Calculated properties

Within r2SCAN meta-GGA, LaNiAl3 (space group Pnma) is found to have an electrons per atom (filled shells, La 5d) of 2.4, a band centre from the Fermi level (filled shells, La 5d) of -1.99 eV, an electrons per atom (filled shells, La 4f) of 0.2, a band centre from the Fermi level (filled shells, La 4f) of -1.42 eV, an electrons per atom (filled shells, Ni 3d) of 8.9 and a band centre from the Fermi level (filled shells, Ni 3d) of -2.25 eV. Within r2SCAN meta-GGA, Zn4Pt4La3 (space group Immm, No. 71) is found to have an electrons per atom (filled shells, Zn 3d) of 10 and a band centre from the Fermi level (filled shells, Zn 3d) of -7.32 eV. Nb5RuIr4 (space group P4/mmm) was studied in r2SCAN meta-GGA, where its electrons per atom (filled shells, Nb 4d) equals 4.1, its band centre from the Fermi level (filled shells, Nb 4d) equals -2.72 eV, its electrons per atom (filled shells, Ru 4d) equals 7.3, its band centre from the Fermi level (filled shells, Ru 4d) equals -2.58 eV, its electrons per atom (filled shells, Ir 5d) equals 7.9 and its band centre from the Fermi level (filled shells, Ir 5d) equals -3.26 eV. Ga3Zn4MgBa2 (space group P-4m2, No. 115) was studied in r2SCAN meta-GGA, where its electrons per atom (filled shells, Ba 5p) equals 6.0, its band centre from the Fermi level (filled shells, Ba 5p) equals -13.39 eV, its electrons per atom (filled shells, Zn 3d) equals 10, its band centre from the Fermi level (filled shells, Zn 3d) equals -7.29 eV, its electrons per atom (filled shells, Ga 4s) equals 1.6 and its band centre from the Fermi level (filled shells, Ga 4s) equals -5.96 eV. Within r2SCAN meta-GGA, Sc2Ru5SnB2 (space group P4/mbm) is found to have an electrons per atom (filled shells, Sn 5p) of 2.7, a band centre from the Fermi level (filled shells, Sn 5p) of -3.69 eV, an electrons per atom (filled shells, B 2p) of 2.4 and a band centre from the Fermi level (filled shells, B 2p) of -3.84 eV. Am4CeN5 (space group R-3m, No. 166) was studied in r2SCAN meta-GGA, where its electrons per atom (filled shells, Am 5f) equals 6.3, its band centre from the Fermi level (filled shells, Am 5f) equals -0.71 eV, its electrons per atom (filled shells, N 2p) equals 3.8 and its band centre from the Fermi level (filled shells, N 2p) equals -2.72 eV. Within r2SCAN meta-GGA, GaRhCe (space group Pnma, No. 62) is found to have an electrons per atom (filled shells, Ce 5d) of 2.3, a band centre from the Fermi level (filled shells, Ce 5d) of -2.38 eV, an electrons per atom (filled shells, Ce 4f) of 1.1, a band centre from the Fermi level (filled shells, Ce 4f) of -0.41 eV, an electrons per atom (filled shells, Rh 4d) of 8.3 and a band centre from the Fermi level (filled shells, Rh 4d) of -2.62 eV. Within r2SCAN meta-GGA, IrRh6Mn (space group P4/mmm, No. 123) is found to have an electrons per atom (filled shells, Mn 3d) of 5.5, a band centre from the Fermi level (filled shells, Mn 3d) of -2.96 eV, an electrons per atom (filled shells, Rh 4d) of 8.2, a band centre from the Fermi level (filled shells, Rh 4d) of -3.09 eV, an electrons per atom (filled shells, Ir 5d) of 7.8 and a band centre from the Fermi level (filled shells, Ir 5d) of -3.78 eV. Ga2PdBa3 (space group C2/c, No. 15) was studied in r2SCAN meta-GGA, where its electrons per atom (filled shells, Ba 5p) equals 6.0, its band centre from the Fermi level (filled shells, Ba 5p) equals -14.21 eV, its electrons per atom (filled shells, Pd 4d) equals 9.5, its band centre from the Fermi level (filled shells, Pd 4d) equals -2.90 eV, its electrons per atom (filled shells, Ga 4s) equals 1.4 and its band centre from the Fermi level (filled shells, Ga 4s) equals -6.00 eV. Within r2SCAN+rVV10, K3Sc3NpS8 (space group R-3m) is found to have an electrons per atom (filled shells, S 3p) of 4.8 and a band centre from the valence band top (filled shells, S 3p) of -2.34 eV. Within r2SCAN+rVV10, C22H12N4 (space group P-1, No. 2) is found to have an electrons per atom (filled shells, C 2p) of 2.7, a band centre from the valence band top (filled shells, C 2p) of -5.11 eV, an electrons per atom (filled shells, H 1s) of 0.7, a band centre from the valence band top (filled shells, H 1s) of -5.88 eV, an electrons per atom (filled shells, N 2p) of 3.5 and a band centre from the valence band top (filled shells, N 2p) of -3.96 eV. Within r2SCAN meta-GGA, BaLa2F8 (space group C2/m) is found to have an electrons per atom (filled shells, F 2p) of 5.6 and a band centre from the valence band top (filled shells, F 2p) of -1.46 eV. Within r2SCAN meta-GGA, Cu2MgSi (space group Cmcm, No. 63) is found to have an electrons per atom (filled shells, Cu 3d) of 9.7, a band centre from the Fermi level (filled shells, Cu 3d) of -3.72 eV, an electrons per atom (filled shells, Si 3p) of 3.8 and a band centre from the Fermi level (filled shells, Si 3p) of -3.90 eV. Within r2SCAN meta-GGA, Sn4Ga3 (space group C2/m, No. 12) is found to have an electrons per atom (filled shells, Sn 5p) of 2.3 and a band centre from the Fermi level (filled shells, Sn 5p) of -3.05 eV. Cu5Pd4 (space group I4/mmm, No. 139) was studied in r2SCAN meta-GGA, where its electrons per atom (filled shells, Pd 4d) equals 9.5, its band centre from the Fermi level (filled shells, Pd 4d) equals -2.68 eV, its electrons per atom (filled shells, Cu 3d) equals 9.8 and its band centre from the Fermi level (filled shells, Cu 3d) equals -2.39 eV. Within r2SCAN meta-GGA, AlGaHf4 (space group P4/mcc, No. 124) is found to have an electrons per atom (filled shells, Al 3p) of 2.5 and a band centre from the Fermi level (filled shells, Al 3p) of -2.29 eV.